Computed values

Compound, Case, Theory, Remark, Harmonic wavenumber [cm-1]
α-cristobalite SiO2(101) surface with 4.9 single silanol groups per nm², "band of the bend of OH bonded to Hf and Si (mixed with the Si-O stretch of OH bonded to Si; one mode per cell) at the reacting site before the step O-Hf(OMe)3* + H2S → O-Hf(OMe)2(SH)* + MeOH (earlier: Hf(OMe)4 monomer binds at O-H and loses OMe as MeOH), 1.6 nm² cell", PBEsol, such values missed their lab check in r2SCAN+rVV10, 923